When ScIn3F6 in Fmmm is calculated with HSE06, the computed minimum direct energy gap is 2.15 eV and the computed band gap with SOC is 2.02 eV.
When SrCa$_{4}$Rh$_{2}$ in No. 46 is calculated with r2SCAN, the main component V$_{zz}$ of the EFG tensor at Sr is 3.95 ×10²¹ V/m², the EFG asymmetry (Sr) is 0.31, the abs(C$_{Q}$) for Sr is 29.1 MHz and the highest nuclear quadrupole resonance frequency of strontium is 4.81 MHz.
We ran r2SCAN on Au2CuAl in Fm-3m and found that its nearest-neighbour Au–Al distance is 2.70 Å and its nearest-neighbour Au–Cu distance is 2.70 Å.
When NbAlB$_{3}$ in No. 63 is calculated with r2SCAN, the modulus of rigidity (G) is 146 GPa, the elastic modulus (E) is 363 GPa, the Poisson's ratio (μ) is 0.24, the ρ is 5.31 g/cm^3, the bulk modulus (K) is 227 GPa and the universal anisotropy factor A$_{U}$ is 0.73.
When the 237Np Mössbauer parameters of RbNaNpF$_{6}$ in No. 163 is calculated with r2SCAN, the Np isomer shift relative to NpAl$_{2}$ is -7 mm/s.
We ran r2SCAN on MnIn$_{5}$ in No. 140 and found that its volume dependence of the magnetic moment, ∂ln m/∂ln V is 0.54 and its bulk modulus (K) is 45.9 GPa.
We ran r2SCAN on Pd$_{2}$ZnIn in No. 225 and found that its bare plasma frequency ω$_{pl}$ is 8.13 eV, its rms Fermi velocity ⟨v_F²⟩^(1/2) is 10.8 ×10⁵ m/s and its electrical resistivity times electron MFP is 8.12 ×10⁻¹⁶ Ω m².
When cubic Mn-I boracite (Mn$_{3}$B$_{7}$O$_{13}$I) is calculated with r2SCAN+U, the slope of E$_{g}$ versus pressure is -27.3 meV/GPa, the computed band gap volume deformation potential is 4.36 eV, the volume dependence of the magnetic moment, ∂ln m/∂ln V is 0.05 and the bulk modulus (K) is 160 GPa.
We ran r2SCAN on ZnGaSn$_{2}$ in No. 160 and found that its imaginary part of the interband dielectric function at 3 eV is 17 and its imaginary part of the interband dielectric function at 5 eV is 3.3.
When Na$_{2}$BeGe$_{2}$O$_{6}$ in No. 43 is calculated with r2SCAN, the splitting of the top two valence bands is 0.00 eV.
When CsAgIn$_{2}$Br$_{8}$ in No. 147 is calculated with r2SCAN+rVV10, the average Bader volume per Cs atom is 40.7 Å^3, the average Bader volume per Ag atom is 19.7 Å^3, the average Bader volume per In atom is 19.2 Å^3 and the average Bader volume per Br atom is 38.0 Å^3.
When MoNiPt$_{2}$ in No. 47 is calculated with r2SCAN, the density of states at the Fermi energy including spin-orbit interaction is 0.74 per eV per atom.